| compound | space group | system | functional | remark | result |
|---|---|---|---|---|---|
| β-Si₃N₄ | P6₃/m | Rh at an interstitial site, total magnetization (μB): 1 for q = 0, 0 for q = -1 | HISS | such values missed their lab check | reorganization energy in charge state 0, from the optimized geometry of charge state -1 1.09 eV; Huang–Rhys factor in charge state 0, starting from the geometry of charge state -1 50; ħω_eff, charge state q = 0, along the 0/-1 configuration coordinate 18 meV; reorganization energy in charge state -1, from the optimized geometry of charge state 0 1.27 eV; Huang–Rhys factor in charge state -1, starting from the geometry of charge state 0 51; ħω_eff, charge state q = -1, along the 0/-1 configuration coordinate 22 meV |
| α-quartz SiO₂ | P3₂21 | defect pair of a vacant O site and a vacant Si site, total magnetization (μB): 1 for q = +1, 0 for q = 0 | HISS | one charge is never the lowest (negative U); such values missed their lab check | reorganization energy in charge state +1, from the optimized geometry of charge state 0 1.94 eV; Huang–Rhys factor in charge state +1, starting from the geometry of charge state 0 51; ħω_eff, charge state q = +1, along the +1/0 configuration coordinate 33 meV; reorganization energy in charge state 0, from the optimized geometry of charge state +1 2.25 eV; Huang–Rhys factor in charge state 0, starting from the geometry of charge state +1 52; ħω_eff, charge state q = 0, along the +1/0 configuration coordinate 39 meV |
| zinc-blende Si₀.₅Ge₀.₅ | - | Si-site Hg, chemically ordered alloy, total spin moment of 1 μ_B in the -1 charge state and 0 μ_B in the -2 charge state | HISS | such values missed their lab check | reorganization energy in charge state -1, from the optimized geometry of charge state -2 0.15 eV; Huang–Rhys factor in charge state -1, starting from the geometry of charge state -2 9.3; ħω_eff, charge state q = -1, along the -1/-2 configuration coordinate 16 meV; reorganization energy in charge state -2, from the optimized geometry of charge state -1 0.17 eV; Huang–Rhys factor in charge state -2, starting from the geometry of charge state -1 9.1; ħω_eff, charge state q = -2, along the -1/-2 configuration coordinate 18 meV |
| baddeleyite-type HfO₂ | - | Ti at an interstitial site, total magnetization (μB): 0 for q = 0, 1 for q = -1 | DFT-HSE06 | the spin is unsure; a lower electronic state was found; such values missed their lab check | reorganization energy in charge state 0, from the optimized geometry of charge state -1 0.83 eV; Huang–Rhys factor in charge state 0, starting from the geometry of charge state -1 40; ħω_eff, charge state q = 0, along the 0/-1 configuration coordinate 15 meV; ħω_eff, charge state q = -1, along the 0/-1 configuration coordinate 22 meV |